DFT results

Formula & Space group & System & Method & Remark & Result \\
\hline
Ag2HgSiTe4 & I-42m & - & r2SCAN+rVV10 & - & lattice contribution to the thermal conductivity along a at room temperature (Boltzmann transport, r2SCAN functional) 0.51 W/m-K; component of the lattice thermal conductivity tensor along b at room temperature (DFT-r2SCAN, BTE) 0.51 W/m-K; c-axis lattice thermal conductivity at room temperature from the Boltzmann transport equation with r2SCAN 0.38 W/m-K; phonon mean free path at 50% cumulative lattice thermal conductivity at room temperature (BTE, r2SCAN) 15.3 nm; average lattice thermal conductivity κ$_L$ at room temperature without isotope scattering (Boltzmann transport equation, r2SCAN) 0.47 W/m-K; four-phonon scattering rate of heat-carrying phonons normalized to their total rate at room temperature (Boltzmann equation, r2SCAN functional) 37.0 % \\
Pb3SiO8 & P3221 & (02-21) surface & r2SCAN meta-GGA & perhaps lowered by a distortion & surface energy γ 0.4 J/m^2 \\
pyrochlore Er$_2$Pt$_2$O$_7$ & - & temperature: 300 & Boltzmann equation in r2SCAN & - & avg. lattice thermal conductivity (LTC) at room temperature with the r2SCAN meta-GGA 17.08 W/m-K; lattice thermal conductivity along the least conductive direction at room temperature (BTE, r2SCAN) 17.08 W/m-K; κ$_L$ anisotropy (max/min) at room temperature from the r²SCAN phonon BTE 1.00; mean relative phonon linewidth at room temperature (r2SCAN) 1.4 %; off-diagonal share of the lattice thermal conductivity at room temperature from r2SCAN Boltzmann transport 2.28 % \\
(331)-oriented beta-manganous sulfide surface & F-43m & - & r2SCAN+rVV10 & may be polar & surface energy γ 0.9 J/m^2 \\
bismuth rhodium telluride BiRhTe & P2$_1$3 & - & r2SCAN+rVV10 & - & atomic volume 23 A^3/atom \\
(011)-oriented orthorhombic CaNbO$_3$ surface & - & - & DFT (PBEsol) & - & surface energy γ 1.4 J/m^2 \\
zinc titanium niobium oxide ZnTiNb$_2$O$_8$ & P2 & - & r2SCAN meta-GGA & - & compression modulus 182 GPa \\
petříčekite (copper diselenide) & - & - & r2SCAN meta-GGA & - & elastic shear modulus 28 GPa; Young's modulus 74 GPa \\